{"compound": "K2PtTe2", "space_group": "C2/m, #12", "system": "V_{Pt}[0] defect, 35-site supercell", "method": "r²SCAN", "mean outward shift of the defect site's first shell of neighbours [Å]": 0.206, "largest shift of a host atom [Å]": 0.269}
{"compound": "La4Se3SO4", "space_group": "Cm", "method": "r²SCAN", "remark": "doubtful: it includes the strain energy of another functional's geometry", "energy of mixing from LaSO and LaSeO in the Cmce structure [meV/atom]": 3.627}
{"compound": "Zn4Al", "space_group": "C2/m, #12", "method": "PBEsol", "density of states within about 0.4 eV of the Fermi level [states/eV per atom]": 0.301, "shear modulus (Hill average) [GPa]": 16.53, "Young's modulus (Hill average) [GPa]": 46.60, "Poisson's ratio (Hill average)": 0.409, "longitudinal speed of sound in a polycrystal [km/s]": 4.054, "transverse speed of sound in a polycrystal [km/s]": 1.587}
{"compound": "In2AlP3", "space_group": "Cmc21, #36", "system": "(010) facet, 10.5-Å-thick slab", "method": "r²SCAN", "ionization potential [eV]": 5.29}
{"compound": "Co3Pt2Al", "system": "film with its surfaces parallel to the (110) planes, ~8 Å slab cut parallel to {110} of the tetragonal parent structure, with Ti occupying the outermost Al sites", "method": "r²SCAN", "remark": "doubtful", "density of states within about 0.2 eV of the Fermi level [states/eV per atom]": 0.808, "spin polarisation near the Fermi level [%]": -51.85, "largest spin moment on one atom [μB]": 2.231}
{"compound": "Ca3Ga2Ge4", "space_group": "C2/m, #12", "system": "(010) facet, 4.1-Å-thick slab", "method": "HISS", "electron affinity [eV]": 3.60}
{"compound": "RhAs", "space_group": "Pnma", "system": "(100) surface, 5.6 Å film", "method": "r²SCAN", "mean distance to the nearest neighbour [Å]": 2.399, "distance between the film's outermost nuclei [Å]": 4.987, "shortest distance between two atoms [Å]": 2.396}
{"compound": "Na2TaVSe4", "space_group": "P-6m2", "system": "I substituting for Se (3-fold site), 1 in 16", "method": "LAK", "largest spin moment on one atom [μB]": 2.086}
{"compound": "NiAl2O4", "space_group": "I41/amd, #141", "system": "Hg_{Al} defect, 1 in every 8 substituted", "method": "PBEsol", "density of states within about 0.4 eV of the Fermi level [states/eV per atom]": 0.352, "spin polarisation near the Fermi level [%]": -86.44, "net spin moment of the cell [μB]": 8.994, "largest spin moment on one atom [μB]": 1.617}
{"compound": "LaNiCuSi2", "system": "film with its surfaces parallel to the (100) planes, roughly 8 angstroms thick, using the ordered phase's crystallographic axes", "method": "HSE06", "work function [eV]": 3.90}
{"compound": "YbHg", "space_group": "Pm-3m, #221", "system": "Lu_{Yb} defect, 1 in every 16 substituted", "method": "BEEF-vdW", "remark": "doubtful: it includes the strain energy of another functional's geometry", "substitution energy [eV]": 0.45}
{"compound": "Zr3Cr8Al", "space_group": "P3m1, #156", "method": "r²SCAN+rVV10", "density of states within about 0.4 eV of the Fermi level [states/eV per atom]": 0.934}
{"compound": "Pd4Ga3Ge", "space_group": "R3, #146", "system": "Pb_{Ga} defect, 1 in every 12 substituted", "method": "HSE06", "remark": "doubtful: it includes the strain energy of another functional's geometry", "substitution energy [eV]": 1.70}
{"compound": "Cd4ZnSTe4", "space_group": "R3m, #160", "method": "PBEsol", "shear modulus (Hill average) [GPa]": 15.90, "Young's modulus (Hill average) [GPa]": 42.70, "elastic constant C11 [GPa]": 69.64, "elastic constant C12 [GPa]": 33.33, "elastic constant C13 [GPa]": 30.80}
{"compound": "Li5NBr2", "space_group": "Immm, #71", "system": "(010) facet, 6.0-Å-thick slab", "method": "HISS", "calculated band gap [eV]": 3.30}
{"compound": "NiRe2O8", "space_group": "P-3m1, #164", "system": "W_{Re} defect, 1 in every 6 substituted", "method": "r²SCAN+rVV10", "calculated widest gap near the Fermi level [eV]": 2.416, "calculated gap between filled and empty levels [eV]": 0.146}